When SrLaZr$_2$O$_6$ in I$\bar{4}$2m is calculated with MACE-MPA-0 (machine-learned potential), the lowest optical phonon at the zone centre (negative if imaginary) is -102.4 cm⁻¹. We ran r2SCAN meta-GGA on NaLiTeO$_4$ in I$\bar{4}$ (+2.4% uniaxial strain along [110]) and found that its lowest optical phonon at the zone centre (negative if imaginary) is 143.1 cm⁻¹. When La$_2$PdIrMg$_4$ in Amm2 (on the lattice of La2PdIrIn4) is calculated with DFT (PBEsol), the lowest optical phonon at the zone centre (negative if imaginary) is 56.78 cm⁻¹. We ran DFT (PBEsol) on Sr2RuGa in R3m (at 3 GPa) and found that its lowest optical phonon at the zone centre (negative if imaginary) is 82.84 cm⁻¹.